- CuPt2W [No. 123], +0.75% (100) biaxial strain: DFT (PBEsol) DOS near EF (about ±0.2 eV) 0.467 states/eV per atom, mean Fermi speed 5.504 10⁵ m/s, strain energy 2.272 meV per atom, mean in-plane normal stress in the tension-positive convention 3.402 GPa
- NaSeTeTl [No. 24]: SevenNet-0 (machine-learned potential) (remark: doubtful: it relaxed to a cell whose proportions differ from the given one's by over 8%) formation enthalpy -0.49 eV per atom
- AlAsP2Sb2 [No. 164]: DFT (PBEsol) bulk resistivity × MFP, c direction 12.18 10⁻¹⁶ Ω m², ν_VRH 0.297, polycrystalline P-wave velocity 5.059 km/s, transverse elastic wave velocity in the polycrystal 2.718 km/s, Debye temperature from elastic constants 330.8 K
- Cu3Si2Sr [No. 191], same cell size and shape as SrPt3Si2: DFT (PBEsol) bulk resistivity at room temperature 24.6 μΩ·cm
- Al2Se2Te [No. 109], -1.5% uniaxial strain parallel to [100]: DFT (r2SCAN) c 10.84 angstrom, mass density 3.932 g/cm³, avg. NN distance rNN 2.446 angstrom, smallest first-neighbour distance of tellurium 2.561 angstrom, maximum first-shell bond length around tellurium 2.571 angstrom, average Poisson strain 0.283 %
- Sc2CS [R3m], +1% biaxial strain in the (0001) plane: PBEsol on HSE06 bands + SOC μe at 300 K (⊥ strained plane) 211.4 cm²/Vs
- gray antimony (Sb), -0.5% (11-20) biaxial strain: DFT (PBEsol) (remark: doubtful: the k-mesh, or the interpolation on it, may be too coarse) DOS near EF (about ±0.2 eV) 0.076 states/eV per atom
- alpha-gallium sesquioxide [No. 167], +2% (10-10) biaxial strain: HSEsol calculated band gap Eg 4.12 eV [measured: unstrained Ga2O3 (α, corundum, R-3c): band gap = 5.1 eV]
- AsBaHHg [No. 129]: HSE03 (remark: doubtful: it relaxed to a cell whose proportions differ from the given one's by over 8%) DOS near EF (about ±0.2 eV) 0.075 states/eV per atom
- Mo3Ni2 [No. 12]: EAM (force field) VRH shear modulus G 76.07 GPa, Young's modulus (Voigt–Reuss–Hill average) 196.6 GPa, ν_VRH 0.292, polycrystalline P-wave velocity 5.246 km/s, transverse elastic wave velocity in the polycrystal 2.844 km/s, Debye temperature from elastic constants 389.2 K
- As4Ge2KRb3 [No. 8]: AM05 electron band mass 0.17 m_e
- LaAuS2 [Pnnm]: DFT (r2SCAN) formation enthalpy -1.62 eV per atom